{"compound": "C8H3B2Br4MnO3", "space_group": "P-1", "method": "r2SCAN+rVV10 shifted to the HSE06 gap", "refractive index extrapolated to infinite wavelength": 1.85, "high-frequency dielectric constant ε_∞": 3.44, "real refractive index (589 nm)": 1.91, "Δn (long-wavelength limit)": 0.098, "birefringence Δn at 589 nm": 0.105, "Abbe coefficient": 21}
{"compound": "C11H12N2O3S", "space_group": "P-1", "method": "r2SCAN+rVV10", "electron effective mass in a direction tilted 14 degrees from the a axis [m0]": 2.8, "electron effective mass in a direction tilted 14 degrees from the c axis [m0]": 11, "electron effective mass m* along a direction tilted 14° from the reciprocal axis b* [m0]": 21}
{"compound": "Sc3ZrZn2", "space_group": "P4/mmm", "method": "DFT-r2SCAN", "electric field gradient V_zz at Zr [×10²¹ V/m²]": 0.67, "EFG asymmetry parameter η at the Zr site": 0.00, "modulus of the zirconium nuclear quadrupole coupling e²Qq/h [MHz]": 2.83, "highest pure quadrupole resonance frequency of zirconium [MHz]": 0.850, "electric field gradient V_zz at Zn [×10²¹ V/m²]": -0.86, "EFG asymmetry parameter η at the Zn site": 0.00}
{"compound": "Cs3Rb4NaCl8", "space_group": "R-3m", "method": "r2SCAN+rVV10", "Cs 5p orbital occupancy per atom": 6.0, "barycentre of the filled part of the Cs 5p band referenced to the valence band edge E_v [eV]": -5.72, "Rb 4p orbital occupancy per atom": 6.0, "barycentre of the filled part of the Rb 4p band referenced to the valence band edge E_v [eV]": -8.24, "Cl 3p orbital occupancy per atom": 5.8, "barycentre of the filled part of the Cl 3p band referenced to the valence band edge E_v [eV]": -0.35}